DFT results

* a-InGaZnO (In:Ga:Zn = 1:3:2), Ga atom (bonded to 4 O; 3.96 Å from the defect) at an O vacancy (charge 0; the missing O was bonded to 2 Ga and 1 Zn; nearest metals Ga at 1.5 Å, Ga at 1.8 Å, Zn at 2.7 Å, Ga at 3.4 Å and Zn at 3.5 Å): r2SCAN (remark: such values missed their lab check; a learned potential made the glass) gallium-71 quadrupolar coupling C_Q -23.8 MHz, EFG tensor asymmetry 0.66
* amorphous In-Ga-Zn oxide (In:Ga:Zn = 4:2:3), Ga atom (bonded to 4 O at 1.83 to 1.94 Å), defect-free, quenched sample 5: LAK on r2SCAN geometries (remark: such values missed their lab check; a learned potential made the glass) gallium-71 quadrupolar coupling C_Q 15.8 MHz
* InGaZnO4 in the amorphous phase, Ga atom (bonded to 5 O at 1.86 to 2.24 Å), quenched structure 6, no defects: LAK on r2SCAN geometries (remark: such values missed their lab check; a learned potential made the glass) gallium-71 quadrupolar coupling C_Q -22.2 MHz
* amorphous In-Ga-Zn oxide (In:Ga:Zn = 2:2:1), Ga atom (bonded to 4 O at 1.84 to 1.87 Å), defect-free, quenched sample 7: r2SCAN (remark: such values missed their lab check; a learned potential made the glass) gallium-71 quadrupolar coupling C_Q -11.8 MHz, EFG tensor asymmetry 0.84
* amorphous Ga2O3, Ga atom (neighbours O at 1.84, 1.85, 1.85 and 1.90 Å; nearest metal Ga at 2.82 Å; 2.01 Å from the defect) at an O vacancy (charge +2; the missing O was bonded to 3 Ga; nearest metals Ga at 2.0 Å, Ga at 2.1 Å, Ga at 2.7 Å, Ga at 3.0 Å and Ga at 3.0 Å): LAK on r2SCAN geometries (remark: such values missed their lab check; a learned potential made the glass) gallium-71 quadrupolar coupling C_Q 31.3 MHz, EFG tensor asymmetry 0.61
* amorphous Ga-Zn mixed oxide with a molar Ga-to-Zn ratio of 2:1, Ga atom (with a share of the trapped electrons; neighbours O at 1.86, 1.94 and 1.95 Å; nearest metal Ga at 2.53 Å; 1.42 Å from the defect) at an O vacancy holding one H (charge -1; as H on metal; the missing O was bonded to 3 Ga; nearest metals Ga at 1.4 Å, Ga at 1.6 Å, Ga at 2.2 Å, Ga at 3.4 Å and Zn at 3.4 Å): r2SCAN (remark: such values missed their lab check; a learned potential made the glass; metals trap two of the electrons, and in HSE06 such forms are almost never as stable as charge +1) gallium-71 quadrupolar coupling C_Q -23.9 MHz, EFG tensor asymmetry 0.60
* amorphous Ga-Zn mixed oxide with a molar Ga-to-Zn ratio of 5:1, Ga atom (bonded to 5 O at 1.88 to 2.12 Å), quenched structure 2, no defects: LAK on r2SCAN geometries (remark: such values missed their lab check; a learned potential made the glass) gallium-71 quadrupolar coupling C_Q 11.0 MHz
* amorphous Ga-Zn oxide (Ga:Zn = 1:1), Ga atom (bonded to 5 O; 3.65 Å from the defect) at an O vacancy holding one H (charge -1; as H on metal; the missing O was bonded to 1 Ga and 3 Zn; nearest metals Ga at 1.5 Å, Zn at 1.7 Å, Zn at 1.8 Å, Zn at 2.0 Å and Ga at 3.3 Å): HSE06 on r2SCAN geometries (remark: such values missed their lab check; a learned potential made the glass; metals trap two of the electrons, and in HSE06 such forms are almost never as stable as charge +1) gallium-71 quadrupolar coupling C_Q -26.6 MHz
* amorphous In-Ga mixed oxide with a molar In-to-Ga ratio of 1:5, Ga atom (bonded to 5 O at 1.89 to 2.10 Å), quenched structure 1, no defects: r2SCAN with semicore states (remark: such values missed their lab check; a learned potential made the glass) gallium-71 quadrupolar coupling C_Q 12.3 MHz
* a-InGaZnO (In:Ga:Zn = 1:3:6), Ga atom (bonded to 4 O at 1.82 to 1.91 Å), quenched structure 1, no defects: r2SCAN with semicore states (remark: such values missed their lab check; a learned potential made the glass) gallium-71 quadrupolar coupling C_Q 12.6 MHz